Compound  Space group  Case  Theory  Remark  Result  experimental value
RbAlO₂ (rubidium aluminate)  No. 33  -  DFT-r2SCAN  doubtful: it includes the strain energy of another functional's geometry  formation energy -2.83 eV per atom  -
rutile tungsten dioxide (110)  No. 136  3.5-Å-thick slab  DFT-r2SCAN  -  workfunction 5.74 eV  WO2 (P21/c): work function 4.95 eV
Zn₂SiGeAs₄  No. 82  -  DFT-r2SCAN  -  calculated largest spacing between adjacent energy levels near the Fermi level 0.998 eV; calculated energy separation between the highest filled and lowest empty states 0.998 eV  -
monoclinic KO3Cl  P21/m  (010) surface, 11.2 Å film  PBEsol+D3(BJ)  -  ionization potential (IP) 6.75 eV  -
CaZn₂As₂ (10-11)  No. 164  12.9-Å-thick slab  PET-OMAD-S (machine-learned potential)  -  E_surf 0.83 J m⁻²  -
Sn₂GeSTe₂ (11-20)  No. 156  6.3-Å-thick slab  DFT-PBE  -  calculated smallest valence-to-conduction band gap at the same k-point 0.500 eV  -
SnPbSi₂Ge₄  No. 82  -  GFN1-xTB (tight binding)  -  cell volume per atom 26.1 Å³ per atom  -
ordered GeS₀.₅Se₀.₅  No. 26  sheet, 2-layer stack  rev-vdW-DF2  -  average nearest-neighbor distance 2.478 angstrom; separation of the outermost nuclei along the surface normal 7.990 angstrom; mean interlayer spacing ⟨d⟩ 5.381 angstrom  -
cubic cadmium sulfide (110)  No. 216  8.2-Å-thick slab  PW91  -  CBM depth below vacuum 4.27 eV  CdS (P63mc): electron affinity 4.5 eV
HfZrTi2S8  P2/m  -  PBE+D3(BJ)  -  Voigt–Reuss–Hill shear modulus 30.61 GPa; isotropic Young's modulus in the Voigt–Reuss–Hill (VRH) scheme 73.42 GPa; Hill-averaged Poisson ratio 0.200  -
IrCu (11-20)  No. 187  6.6-Å-thick slab  DFT-PBEsol  -  workfunction 4.83 eV  -
NaCuO₂ (sodium cuprate(III))  No. 12  (010) facet, 4.2-Å-thick slab  DFT-PBE  -  average nearest-neighbor distance 1.930 angstrom; separation of the film's two opposite outermost atomic planes 2.919 angstrom; minimum interatomic distance 1.782 angstrom  -
FePtPdNi  No. 47  -  DFT-PBE  -  DOS within ~0.4 eV of EF 0.897 states/eV per atom; spin polarisation of the electronic states near the Fermi level -50.39 %; largest local spin magnetic moment μ_spin 3.078 μB  -
Fe3CoB2  Fmm2  (110) surface, 3.6 Å film  DFT-PBE  -  workfunction 4.24 eV  -
delafossite PdCoO₂ (11-20)  -  7.0-Å-thick slab  DFT (LDA)  doubtful: it includes the strain energy of another functional's geometry  E_surf 1.96 J m⁻²  -
Ca₂ZnN₂  No. 139  neutral H at an interstitial site (Hᵢ), supercell size: 25 atoms, reference: pure elements  DFT-PBE  doubtful: it includes the strain energy of another functional's geometry  formation energy 0.27 eV  -